HfTaH4 (space group I41/amd); r2SCAN meta-GGA; highest Γ-point phonon frequency without LO–TO splitting: 1425 cm-1; lowest optic-mode frequency ω_opt,min: 110 cm-1; ν(H) for oscillation in unison with its own images: 1241 cm-1